Computed values

| Crystal | Space group | Case | Method | Remark | Hole-capture cross section of the -1 charge state at 300 K, direct multiphonon process [cm²] |
|---|---|---|---|---|---|
| monoclinic HfO2 | P21/c | interstitial F, net spin 1 μB at charge 0 and 0 μB at charge -1, in a metastable form at charge 0 | r2SCAN + one-dimensional multiphonon theory with HSE06 coupling | the host also self-traps holes; from an extrapolated curve; near or past the s-wave limit, so it only shows fast capture; such values missed their lab check badly, and real capture can be far faster | 7.3e-15 |